RbScSe2 (space group R-3m) by GGA-PBEsol => mean atomic volume 26.7 Å³/atom
Mg2TiPb (space group C2/m) by LDA => mean atomic volume 19.7 Å³/atom
CsCdBi (space group P4/nmm) by r²SCAN => mean atomic volume 39.3 Å³/atom
InAlO3 (space group R3c) by PET-OMat-S (machine-learned potential) => mean atomic volume 10.5 Å³/atom